Relaxed structures from a DFT study of an ordered monolayer of C6H6O (R-OH → RO* + H*, R = phenyl, H* on a surface anion) on bare wurtzite ZnO(10-10)

They can include metastable forms, forms that only their symmetry keeps from distorting, and reference structures, such as a clean host or a free molecule. Many lattices were held, and may come from another functional. Learned potentials proposed many of the starting structures, and made any amorphous part.

A slab (12 C, 12 H, 26 O and 24 Zn atoms), relaxed in rev-vdW-DF2 with the first 24 atoms held:
74
Lattice="-6.4513 5.1962 0 -3.2257 -5.1962 0 0 0 36" pbc="T T F"
O -4.84 -3.225 1
O -8.066 1.972 1
O -4.84 1.972 1
Zn -8.07 0.163 1.344
Zn -4.844 0.163 1.344
Zn -1.618 0.163 1.344
Zn -3.227 -2.618 1.815
Zn -6.453 2.578 1.815
Zn -3.227 2.578 1.815
O -6.457 -0.655 1.964
O -3.231 -0.655 1.964
O -6.457 4.541 1.964
O -3.223 -3.256 3.765
O -6.449 1.941 3.765
O -3.223 1.941 3.765
Zn -6.452 -0.017 3.878
Zn -3.227 -0.017 3.878
Zn -6.452 5.179 3.878
Zn -4.836 -2.64 4.675
Zn -8.061 2.556 4.675
Zn -4.836 2.556 4.675
O -8.065 -0.666 4.758
O -4.839 -0.666 4.758
O -1.613 -0.666 4.758
O -4.827 -3.257 6.597
Zn -8.06 -0.015 6.643
Zn -4.844 -0.033 6.643
O -4.84 1.947 6.585
O -8.076 1.965 6.604
Zn -1.614 -0.047 6.658
Zn -3.233 -2.66 7.631
O -6.455 -0.67 7.607
O -3.246 -0.665 7.598
Zn -3.221 2.532 7.563
Zn -6.451 2.575 7.559
O -6.429 4.559 7.611
O -6.443 1.921 9.423
O -3.255 -3.265 9.54
Zn -0.074 -0.051 9.516
Zn -6.447 -0.036 9.454
Zn -3.152 -0.036 9.476
O -3.221 1.967 9.46
O -1.626 -0.75 10.375
O -8.051 -0.694 10.487
O -4.838 -0.69 10.482
Zn -8.047 2.542 10.528
Zn -4.895 2.474 10.463
Zn -4.86 -2.718 10.55
H -7.974 -0.178 11.348
H -4.759 -0.147 11.326
H -2.1 0.462 12.004
O -7.718 1.446 12.107
O -4.55 1.489 12.111
C -2.171 1.46 12.456
H -7.138 4.019 12.516
C -3.457 2.034 12.667
H -3.287 -3.637 12.887
C -4.246 -3.139 13.026
C -7.498 2.038 13.309
C -6.758 -1.981 13.43
C -7.215 3.414 13.425
H -4.524 3.637 13.607
C -4.341 -1.956 13.755
C -5.608 -1.391 13.954
H -3.446 -1.495 14.178
H -7.891 0.239 14.43
H -5.698 -0.464 14.525
C -7.629 1.294 14.496
H -0.463 -0.104 14.743
C -7.092 4.015 14.68
C -7.479 1.896 15.745
C -7.213 3.263 15.85
H -7.595 1.288 16.646
H -7.117 3.739 16.828

A slab (12 C, 12 H, 26 O and 24 Zn atoms), relaxed in rev-vdW-DF2 with the first 24 atoms held:
74
Lattice="9.677 0 0 0 5.1962 0 0 0 36" pbc="T T F"
O 1.611 1.972 1
O 4.837 1.972 1
O 8.062 1.972 1
Zn 1.607 0.163 1.344
Zn 4.833 0.163 1.344
Zn 8.059 0.163 1.344
Zn 3.224 2.578 1.815
Zn 6.45 2.578 1.815
Zn 9.676 2.578 1.815
O 3.22 4.541 1.964
O 6.446 4.541 1.964
O 9.671 4.541 1.964
O 0.003 1.941 3.765
O 3.228 1.941 3.765
O 6.454 1.941 3.765
Zn -0.001 5.179 3.878
Zn 3.225 5.179 3.878
Zn 6.45 5.179 3.878
Zn 1.616 2.556 4.675
Zn 4.841 2.556 4.675
Zn 8.067 2.556 4.675
O 1.612 4.53 4.758
O 4.838 4.53 4.758
O 8.064 4.53 4.758
O 4.877 1.936 6.595
O 8.033 1.948 6.6
O 1.608 1.95 6.586
Zn 1.619 5.168 6.641
Zn 8.039 5.162 6.649
Zn 4.87 5.147 6.659
Zn 3.249 2.54 7.542
Zn 9.66 2.551 7.537
O 3.226 4.527 7.566
O 9.673 4.54 7.592
Zn 6.448 2.529 7.665
O 6.47 4.527 7.659
O 3.238 1.909 9.406
O 9.623 1.954 9.431
Zn 9.657 5.181 9.435
Zn 3.334 5.126 9.455
O 6.446 1.917 9.576
Zn 6.372 5.123 9.57
Zn 1.586 2.471 10.363
O 4.82 4.442 10.448
O 1.603 4.478 10.395
Zn 4.78 2.533 10.539
O 8.095 4.491 10.506
Zn 8.054 2.493 10.59
H 1.73 5.021 11.236
H 8.183 5.067 11.344
O 1.927 1.395 11.954
H 4.458 0.561 12.051
O 8.348 1.327 12.1
C 4.261 1.534 12.53
C 2.914 1.989 12.639
H 6.279 1.747 13.264
C 8.789 1.678 13.339
C 5.271 2.162 13.298
H 7.758 3.579 13.405
C 2.64 3.102 13.462
H 1.601 3.429 13.557
H 0.291 5.093 13.559
C 9.637 0.813 14.047
C 8.393 2.876 13.954
C 4.983 3.267 14.091
C 3.661 3.731 14.164
H 5.771 3.754 14.668
H 3.425 4.596 14.791
C 0.375 1.122 15.339
C 8.782 3.163 15.265
H 8.441 4.09 15.73
H 1.039 0.431 15.867
C 9.614 2.292 15.967
H 0.248 2.526 16.987

A slab (12 C, 12 H, 26 O and 24 Zn atoms), relaxed in rev-vdW-DF2 with the first 24 atoms held:
74
Lattice="9.677 0 0 0 5.1962 0 0 0 36" pbc="T T F"
O 1.611 1.972 1
O 4.837 1.972 1
O 8.062 1.972 1
Zn 1.607 0.163 1.344
Zn 4.833 0.163 1.344
Zn 8.059 0.163 1.344
Zn 3.224 2.578 1.815
Zn 6.45 2.578 1.815
Zn 9.676 2.578 1.815
O 3.22 4.541 1.964
O 6.446 4.541 1.964
O 9.671 4.541 1.964
O 0.003 1.941 3.765
O 3.228 1.941 3.765
O 6.454 1.941 3.765
Zn -0.001 5.179 3.878
Zn 3.225 5.179 3.878
Zn 6.45 5.179 3.878
Zn 1.616 2.556 4.675
Zn 4.841 2.556 4.675
Zn 8.067 2.556 4.675
O 1.612 4.53 4.758
O 4.838 4.53 4.758
O 8.064 4.53 4.758
O 1.598 1.949 6.59
O 4.865 1.942 6.594
O 8.058 1.951 6.604
Zn 1.61 5.166 6.643
Zn 8.054 5.166 6.645
Zn 4.858 5.152 6.657
Zn 3.234 2.542 7.545
Zn 6.456 2.543 7.626
Zn 9.67 2.543 7.586
O 3.217 4.529 7.567
O 6.471 4.536 7.624
O 9.672 4.536 7.608
O 3.223 1.914 9.415
O 6.464 1.937 9.534
O 9.655 1.949 9.493
Zn 3.317 5.132 9.458
Zn 6.378 5.144 9.529
Zn 9.651 5.172 9.452
Zn 4.814 2.559 10.437
O 1.597 4.46 10.417
O 4.832 4.492 10.416
Zn 1.62 2.456 10.466
O 8.077 4.488 10.491
Zn 8.055 2.5 10.601
H 1.668 5.034 11.254
H 8.056 5.099 11.323
O 1.901 1.284 12.011
O 8.027 1.279 12.097
H 3.487 3.448 12.062
C 3.87 2.556 12.573
C 3.004 1.441 12.751
H 9.585 3.306 12.889
H 5.65 3.59 13.227
C 8.613 1.419 13.313
C 5.031 2.698 13.365
C 9.427 2.517 13.634
C 3.323 0.508 13.755
H 2.638 4.871 13.932
H 7.753 4.781 14.051
C 8.402 0.431 14.289
C 5.343 1.751 14.33
C 4.467 0.671 14.527
H 6.244 1.849 14.935
C 0.374 2.597 14.878
H 1.014 3.453 15.101
H 4.688 5.133 15.307
C 9.013 0.526 15.539
C 0.175 1.603 15.839
H 8.838 4.938 16.279
H 0.671 1.668 16.81

A slab (6 C, 6 H, 17 O and 16 Zn atoms), relaxed in rev-vdW-DF2 with the first 16 atoms held:
45
Lattice="-3.2257 5.1962 0 -3.2257 -5.1962 0 0 0 36" pbc="T T F"
O -4.84 1.972 1
O -1.615 1.972 1
Zn -4.844 0.163 1.344
Zn -1.618 0.163 1.344
Zn -3.227 -2.618 1.815
Zn -3.227 2.578 1.815
O -3.231 -0.655 1.964
O -3.231 4.541 1.964
O -3.223 -3.255 3.765
O -3.223 1.941 3.765
Zn -3.227 -0.017 3.878
Zn -3.227 5.179 3.878
Zn -4.836 2.556 4.675
Zn -1.61 2.556 4.675
O -4.839 -0.666 4.758
O -1.613 -0.666 4.758
Zn -4.844 -0.023 6.649
O -1.62 1.937 6.588
O -4.835 1.959 6.602
Zn -1.614 -0.047 6.653
Zn -3.237 -2.63 7.554
O -3.241 -0.641 7.615
Zn -3.216 2.532 7.597
O -3.217 4.521 7.596
O -3.258 -3.249 9.431
Zn -3.143 -0.071 9.521
Zn -0.098 -0.034 9.468
O -3.185 1.919 9.514
O -1.6 -0.726 10.443
Zn -4.826 2.557 10.412
O -4.861 -0.671 10.451
Zn -1.589 2.514 10.497
H -4.967 -0.168 11.306
H -1.323 0.629 12.1
O -5.267 1.537 12.08
C -1.186 1.64 12.516
C -3.082 -3.039 12.64
H -3.279 1.887 13.039
C -2.276 2.317 13.125
C -2.916 -1.813 13.333
H -1.911 -1.39 13.403
C -5.304 -1.677 13.796
C -4.003 -1.156 13.895
H -2.919 4.053 14.244
H -3.841 -0.21 14.42

A slab (6 C, 6 H, 17 O and 16 Zn atoms), relaxed in rev-vdW-DF2 with the first 16 atoms held:
45
Lattice="6.4513 0 0 0 5.1962 0 0 0 36" pbc="T T F"
O 1.611 1.972 1
O 4.837 1.972 1
Zn 1.607 0.163 1.344
Zn 4.833 0.163 1.344
Zn 3.224 2.578 1.815
Zn 6.45 2.578 1.815
O 3.22 4.541 1.964
O 6.446 4.541 1.964
O 0.003 1.941 3.765
O 3.228 1.941 3.765
Zn 3.225 5.179 3.878
Zn 6.45 5.179 3.878
Zn 1.616 2.556 4.675
Zn 4.841 2.556 4.675
O 1.612 4.53 4.758
O 4.838 4.53 4.758
O 1.605 1.94 6.594
O 4.862 1.95 6.599
Zn 4.852 5.165 6.649
Zn 1.6 5.152 6.652
Zn 3.229 2.548 7.548
Zn 0.013 2.542 7.606
O 3.234 4.536 7.579
O 6.442 4.534 7.634
O 3.238 1.933 9.428
O 0.042 1.928 9.524
Zn 0.09 5.134 9.531
Zn 3.144 5.15 9.457
Zn 4.861 2.477 10.431
O 1.638 4.492 10.449
Zn 1.673 2.587 10.485
O 4.829 4.496 10.454
H 4.709 4.998 11.307
H 1.943 0.634 12.027
O 4.463 1.508 12.102
C 2.087 1.612 12.513
C 3.415 2.104 12.693
H 0.001 1.82 13.061
C 1.005 2.24 13.177
C 3.595 3.257 13.49
H 4.606 3.653 13.617
C 1.211 3.374 13.956
C 2.512 3.874 14.107
H 0.374 3.867 14.454
H 2.682 4.766 14.716

A slab (6 C, 6 H, 17 O and 16 Zn atoms), relaxed in rev-vdW-DF2 with the first 16 atoms held:
45
Lattice="6.4513 0 0 0 5.1962 0 0 0 36" pbc="T T F"
O 1.611 1.972 1
O 4.837 1.972 1
Zn 1.607 0.163 1.344
Zn 4.833 0.163 1.344
Zn 3.224 2.578 1.815
Zn 6.45 2.578 1.815
O 3.22 4.541 1.964
O 6.446 4.541 1.964
O 0.003 1.941 3.765
O 3.228 1.941 3.765
Zn 3.225 5.179 3.878
Zn 6.45 5.179 3.878
Zn 1.616 2.556 4.675
Zn 4.841 2.556 4.675
O 1.612 4.53 4.758
O 4.838 4.53 4.758
O 1.605 1.944 6.601
O 4.856 1.949 6.592
Zn 4.846 5.165 6.647
Zn 1.608 5.153 6.654
Zn 0 2.546 7.602
Zn 3.234 2.548 7.553
O 3.237 4.535 7.588
O 6.442 4.535 7.615
O 3.261 1.928 9.437
O 6.448 1.936 9.522
Zn 0.085 5.142 9.509
Zn 3.154 5.144 9.477
Zn 1.649 2.571 10.388
O 1.624 4.499 10.424
Zn 4.838 2.494 10.514
O 4.844 4.502 10.467
H 4.83 5.056 11.305
O 4.61 1.426 12.142
H 2.75 3.384 12.196
C 2.439 2.404 12.581
C 3.422 1.39 12.758
H 0.446 3.096 13.056
C 1.172 2.288 13.189
C 3.116 0.326 13.63
H 3.885 4.768 13.825
C 0.863 1.186 13.981
C 1.861 0.235 14.226
H 6.323 1.084 14.423
H 1.653 4.588 14.89

A slab (12 C, 12 H, 42 O and 40 Zn atoms), relaxed in rev-vdW-DF2 with the first 40 atoms held:
106
Lattice="-12.9026 5.1962 0 -3.2257 -5.1962 0 0 0 36" pbc="T T F"
O -8.066 -3.225 1
O -4.84 -3.225 1
O -14.517 1.971 1
O -11.291 1.972 1
O -8.066 1.972 1
Zn -14.521 0.163 1.344
Zn -11.295 0.163 1.344
Zn -8.07 0.163 1.344
Zn -4.844 0.163 1.344
Zn -1.618 0.163 1.344
Zn -6.453 -2.618 1.815
Zn -3.227 -2.618 1.815
Zn -12.904 2.578 1.815
Zn -9.678 2.578 1.815
Zn -6.453 2.578 1.815
O -12.908 -0.656 1.964
O -9.682 -0.656 1.964
O -6.457 -0.656 1.964
O -3.231 -0.656 1.964
O -12.908 4.541 1.964
O -6.449 -3.256 3.765
O -3.223 -3.256 3.765
O -12.9 1.941 3.765
O -9.674 1.941 3.765
O -6.449 1.941 3.765
Zn -12.903 -0.017 3.878
Zn -9.678 -0.017 3.878
Zn -6.452 -0.017 3.878
Zn -3.227 -0.017 3.878
Zn -12.903 5.179 3.878
Zn -8.061 -2.64 4.675
Zn -4.836 -2.64 4.675
Zn -14.513 2.556 4.675
Zn -11.287 2.556 4.675
Zn -8.061 2.556 4.675
O -11.29 -0.666 4.758
O -8.065 -0.666 4.758
O -4.839 -0.666 4.758
O -1.613 -0.666 4.758
O -11.29 4.53 4.758
O -4.819 -3.253 6.592
O -8.041 -3.247 6.586
Zn -14.514 -0.011 6.645
O -11.305 1.93 6.58
O -14.523 1.968 6.604
O -8.064 1.951 6.608
Zn -11.285 -0.057 6.66
Zn -8.065 -0.04 6.665
Zn -4.829 -0.033 6.652
Zn -1.615 -0.04 6.654
Zn -9.708 2.532 7.548
Zn -12.902 2.588 7.55
Zn -6.418 2.558 7.547
Zn -3.232 -2.653 7.616
Zn -6.429 -2.633 7.564
O -12.919 -0.674 7.597
O -9.677 -0.654 7.623
O -3.228 -0.664 7.611
O -6.434 -0.647 7.605
O -12.887 4.573 7.619
O -6.418 -3.229 9.446
O -12.877 1.983 9.431
O -3.253 -3.255 9.537
Zn -6.535 -0.091 9.518
Zn -12.815 0.016 9.452
Zn -3.135 -0.012 9.486
Zn -0.087 -0.045 9.524
O -9.729 1.925 9.482
O -6.425 1.888 9.453
Zn -9.658 -0.084 9.593
Zn -8.057 2.671 10.086
Zn -8.079 -2.604 10.443
O -11.313 -0.689 10.434
O -14.486 -0.645 10.448
Zn -4.862 -2.675 10.522
Zn -1.622 -2.606 10.45
O -8.069 -0.689 10.466
O -4.812 -0.662 10.462
O -1.622 -0.695 10.456
Zn -11.306 2.539 10.472
H -14.38 -0.17 11.315
H -4.734 -0.157 11.318
H -11.552 0.599 12.073
H -1.954 0.635 12.14
O -14.015 1.611 12.121
O -4.445 1.586 12.11
C -5.297 -3.54 12.533
C -11.633 1.619 12.478
C -6.617 -2.994 12.649
C -12.934 2.198 12.634
H -9.518 1.763 12.934
H -3.193 -3.318 13.039
C -10.491 2.259 13.028
C -4.187 -2.866 13.111
C -6.751 -1.742 13.3
C -13.016 3.441 13.314
H -7.747 -1.296 13.357
H -1.095 -1.287 13.42
C -4.356 -1.636 13.739
C -10.603 3.481 13.68
C -5.645 -1.086 13.827
C -11.877 4.058 13.821
H -12.946 -1.211 14.078
H -3.499 -1.102 14.155
H -15.201 -0.177 14.332
H -5.779 -0.111 14.303

A slab (12 C, 12 H, 42 O and 40 Zn atoms), relaxed in rev-vdW-DF2 with the first 40 atoms held:
106
Lattice="-12.9026 5.1962 0 -3.2257 -5.1962 0 0 0 36" pbc="T T F"
O -8.066 -3.225 1
O -4.84 -3.225 1
O -14.517 1.971 1
O -11.291 1.972 1
O -8.066 1.972 1
Zn -14.521 0.163 1.344
Zn -11.295 0.163 1.344
Zn -8.07 0.163 1.344
Zn -4.844 0.163 1.344
Zn -1.618 0.163 1.344
Zn -6.453 -2.618 1.815
Zn -3.227 -2.618 1.815
Zn -12.904 2.578 1.815
Zn -9.678 2.578 1.815
Zn -6.453 2.578 1.815
O -12.908 -0.656 1.964
O -9.682 -0.656 1.964
O -6.457 -0.656 1.964
O -3.231 -0.656 1.964
O -12.908 4.541 1.964
O -6.449 -3.256 3.765
O -3.223 -3.256 3.765
O -12.9 1.941 3.765
O -9.674 1.941 3.765
O -6.449 1.941 3.765
Zn -12.903 -0.017 3.878
Zn -9.678 -0.017 3.878
Zn -6.452 -0.017 3.878
Zn -3.227 -0.017 3.878
Zn -12.903 5.179 3.878
Zn -8.061 -2.64 4.675
Zn -4.836 -2.64 4.675
Zn -14.513 2.556 4.675
Zn -11.287 2.556 4.675
Zn -8.061 2.556 4.675
O -11.29 -0.666 4.758
O -8.065 -0.666 4.758
O -4.839 -0.666 4.758
O -1.613 -0.666 4.758
O -11.29 4.53 4.758
O -8.044 -3.24 6.6
O -4.85 -3.241 6.6
Zn -4.848 -0.017 6.64
Zn -1.612 -0.019 6.635
O -14.529 1.931 6.585
O -8.034 1.948 6.585
O -11.284 1.955 6.611
Zn -14.507 -0.061 6.657
Zn -11.285 -0.043 6.674
Zn -8.063 -0.037 6.659
Zn -3.233 -2.64 7.546
Zn -12.923 2.542 7.541
Zn -6.456 -2.635 7.609
O -12.91 -0.664 7.615
O -6.43 -0.663 7.593
O -3.22 -0.652 7.599
O -9.668 -0.63 7.616
Zn -9.632 2.539 7.564
Zn -6.432 2.587 7.582
O -12.925 4.538 7.609
Zn -3.245 -0.016 9.435
O -6.441 1.917 9.439
O -6.425 -3.263 9.527
O -3.22 -3.192 9.456
Zn -16.029 0.021 9.463
Zn -6.578 -0.04 9.477
O -12.939 1.948 9.471
O -9.605 1.916 9.495
Zn -12.882 -0.07 9.567
Zn -9.653 -0.095 9.608
Zn -11.255 2.67 10.096
O -8.047 -0.745 10.441
O -4.832 -0.672 10.426
O -11.295 -0.622 10.447
O -1.594 -0.647 10.45
Zn -8.004 2.655 10.401
O -11.308 4.519 10.439
Zn -4.856 -2.671 10.512
Zn -8.078 -2.638 10.528
Zn -14.513 2.521 10.459
H -4.901 -0.084 11.255
H -1.542 -0.243 11.35
H -14.839 0.635 12.106
O -5.153 1.319 12.073
O -4.315 -3.376 12.252
H -9.93 -1.715 12.302
C -14.828 1.667 12.486
C -6.38 1.35 12.613
C -7.176 2.53 12.578
C -3.171 -2.845 12.68
H -12.69 1.65 12.842
C -13.614 2.227 12.965
C -8.487 2.531 13.107
H -9.059 3.464 13.083
H -6.35 -0.722 13.247
C -6.937 0.2 13.213
C -3.121 -1.577 13.316
H -4.051 -1.023 13.462
C -13.6 3.474 13.579
C -8.229 0.22 13.726
C -9.024 1.373 13.663
C -1.913 -1.038 13.751
H -12.663 3.918 13.922
H -10.04 1.366 14.066
H -8.633 -0.692 14.175
H -1.914 -0.05 14.219
